crystal & symmetry & system & method & surface formation energy [J/m^2] \\
\hline
FeIr3 & I-43m & (211) surface & DFT (r2SCAN) & 2.63 \\
Ca2NiN2 & I4/mmm & (110) surface & DFT (r2SCAN) & 0.75 \\